Computed values

| formula | system | method | remark | result |
|---|---|---|---|---|
| N substituting for O near the a-Al₂O₃/a-In₃GaZn₂O₈ interface | 2.4 Å into the amorphous In3GaZn2O8 from interface 1, at a site bonded to 2 Ga + 1 Zn | TASK | one site in one model; a metastable level in HSE06; the glass itself may hold the carrier; includes a wider rearrangement of the stack; not converged with the cell's size; the same calculation in HSE06 missed its lab check | Et − Ev (+4/+3), a-In₃GaZn₂O₈ 0.55 eV; Et − Ev (+3/+2), a-In₃GaZn₂O₈ 1.25 eV; Et − Ev (+2/+1), a-In₃GaZn₂O₈ 1.56 eV; Et − Ev (+1/0), a-In₃GaZn₂O₈ 0.29 eV |
| N on O's site near the interface of amorphous HfO2 on amorphous In3GaZn2O8 | 2.6 Å into the amorphous In3GaZn2O8 from interface 1 | TASK | one site in one model; a metastable level in HSE06; the glass itself may hold the carrier; the same calculation in HSE06 missed its lab check | Et − Ev (0/-1), a-In₃GaZn₂O₈ 0.52 eV |